First-principles data

r2SCAN+rVV10 gives a slab model of the cubic ZrO2 (100) surface (Fm-3m, free-standing, 4 cation layers) (no adsorbates) (remark: not checked against measurements; the film left that phase as it relaxed, and what it became depends on the search) an excess stress per face along the cell's 5.08 Å edge (positive if tensile) of 1.64 N/m, an excess stress per face perpendicular to the cell's 5.08 Å edge (positive if tensile) of 1.64 N/m and a magnitude of the shear excess stress per face along the cell's 5.08 Å edge of 5.89 N/m.